Simulation summary

## clean α-Al₂O₃(11̄02) surface, ordered monolayer of the sulfonic acid C12H26O3S (R-SO3H → RSO3* + H*, R = dodecyl, H* on a surface anion), molecules packed at 2.74 per nm², 2 to a cell
BEEF-vdW on rev-vdW-DF2 geometries results
remark: this kind of calculation missed its lab check; such changes were mostly too negative
work function change upon coating (vacuum level shift, no band bending): -0.66 eV

## monoclinic ZrO2 [P21/c], La on Zr's site next to Ti on Zr's site, in its lowest form at each charge
r²SCAN results
remark: not checked against measurements
lowest eigenvalue of the elastic dipole tensor in charge state -1, with the Fermi level at the VBM (positive for lattice expansion): 4.6 eV
intermediate principal component of the defect elastic dipole in charge state -1, Fermi energy at the valence-band maximum, positive for a defect that expands the host: 10.7 eV
largest principal elastic dipole component, q = -1, Fermi level referenced to and set at the VBM (positive sign for lattice dilation): 22.5 eV